Calculated properties

hexagonal ZnO(0001)B on hexagonal MoSe$_{2}$(0001), lattice match 2
functional: r²SCAN+rVV10
W$_{sep}$: 0.646 J/m²
d$_{min}$ (film–substrate): 2.75 Å

TlSe (thallium monoselenide) in Fm$\bar{3}$m, #225, (100) surface plane
functional: r²SCAN+rVV10
electron work function: 4.9 eV

β-(Al$_{x}$Ga$_{1-x}$)$_{2}$O$_{3}$ (x = 0.25)/β-AlIn$_{x}$Ga$_{1-x}$O$_{3}$ (x = 0.25) heterojunction (substrate: β-Ga$_{2}$O$_{3}$(001))
functional: a dielectric-dependent hybrid + SOC
CBO (β-AlIn$_{0.25}$Ga$_{0.75}$O$_{3}$ relative to β-Al$_{0.5}$Ga$_{1.5}$O$_{3}$): 0.166 eV
calculated bandgap of β-Al$_{0.5}$Ga$_{1.5}$O$_{3}$: 5.39 eV
calculated bandgap of β-AlIn$_{0.25}$Ga$_{0.75}$O$_{3}$: 5.71 eV

orthorhombic Ca$_{3}$AsN(100) on tetragonal ScVO$_{4}$(101)
functional: r²SCAN+rVV10
W$_{sep}$: 1.75 J/m²
d$_{min}$ (film–substrate): 1.98 Å
interfacial dipole shift: -1.43 eV

tetragonal NdOCl(001) on tetragonal Pb$_{2}$ZrTiO$_{6}$(110) [perovskite (100)]
functional: r²SCAN+rVV10
W$_{sep}$: 0.622 J/m²
d$_{min}$ (film–substrate): 2.73 Å
interfacial dipole shift: -0.529 eV

R-3c LaAlO3(0001) on P63mc GaN(10-10), fit 2
functional: r²SCAN+rVV10 with HSE06 band edges
VBO (LaAlO$_{3}$ relative to GaN): -1.83 eV
CBO (LaAlO$_{3}$ relative to GaN): 0.215 eV

cubic SrF$_{2}$(110)/orthorhombic K$_{2}$S$_{3}$(100) junction, lattice match 2
functional: r²SCAN+rVV10 with HSE06 band edges
VBO (SrF$_{2}$ relative to K$_{2}$S$_{3}$): -4.29 eV
CBO (SrF$_{2}$ relative to K$_{2}$S$_{3}$): 2.41 eV

tetragonal ZrH$_{2}$(101) on cubic YH$_{2}$(111)
functional: r²SCAN+rVV10
W$_{sep}$: 1.54 J/m²
d$_{min}$ (film–substrate): 1.95 Å
work function of ZrH$_{2}$ minus that of YH$_{2}$: 0.951 eV